Calculated properties

At the r2SCAN+rVV10 level, a (111) slab in vacuum with 5 cation layers cleaved from bulk cubic HfO<sub>2</sub> (space group P-43m) (surface oxygen replaced by fluorine (2 F per O), 2 O exchanged per side per 44 Å²) (remark: not checked against measurements; the film left that phase as it relaxed, and what it became depends on the search; the bare film was held to its symmetry) shows a substitution energy per O replaced with 2 F, relative to the clean slab, with HF as reactant and H<sub>2</sub>O as by-product (negative if exothermic) of -2.423 eV.
At the one-shot HSE06 on r2SCAN+rVV10 orbitals and geometries level, a polar o-phase (Pca21) ZrO<sub>2</sub> (101) film with 8 layers of metal ions and vacuum on both sides (polar axis c, in-plane lattice relaxed, with areas as cut, with 1 × (OH⁻ added on the positive face and H⁺ added on the negative face) per 37 Å² cell) (remark: not checked against measurements; rough, as the bare film leaves this phase) shows an E(products) − E(reactants) per pair of charges put on the faces when the bare slab takes up H<sub>2</sub>O of -2.839 eV.